DFT results

We ran PBE0 on Fe2O(PO4) (No. 109) and found that its magnetization M is 0.00 μB/atom.
We ran r²SCANh on palmierite-type Sr3V2O8 and found that its magnetization M is 0.00 μB/atom.
When Sr2BiRuO6 (C2/m) is calculated with DFT (r2SCAN), the magnetization M is 0.00 μB/atom.
We ran DFT (PBE) on CaBe2N2 (No. 164) and found that its magnetization M is 0.00 μB/atom.
We ran r²SCAN+rVV10 on MgInI4 (P222) and found that its magnetization M is 0.00 μB/atom.
When BiBeCl5 (No. 62) is calculated with r²SCAN+rVV10, the magnetization M is 0.00 μB/atom.
We ran DFT (r2SCAN) on LiB (Fd-3m) and found that its magnetization M is 0.00 μB/atom.
When LaEr3S6 (No. 11) is calculated with DFT (r2SCAN) (remark: 4f moments left out), the magnetization M is 0.00 μB/atom.
When La2PoI2 (No. 164) is calculated with DFT (PBE), the magnetization M is 0.00 μB/atom.
When Rh3TlB (No. 221) is calculated with DFT (r2SCAN), the magnetization M is 0.00 μB/atom.
When Na2Cr2O7 (No. 12) is calculated with DFT (r2SCAN), the magnetization M is 0.00 μB/atom.
When Si3B2N6 (No. 157) is calculated with DFT (PBE), the magnetization M is 0.00 μB/atom.
We ran DFT (PBE) on Lu2W3O12 (No. 155) and found that its magnetization M is 0.00 μB/atom.
When AgGaSeS (I212121) is calculated with DFT (PBE), the magnetization M is 0.00 μB/atom.
When MnTcF6 (No. 102) is calculated with DFT (r2SCAN), the magnetization M is 0.00 μB/atom.
When AgBaSeF (No. 129) is calculated with DFT (r2SCAN), the magnetization M is 0.00 μB/atom.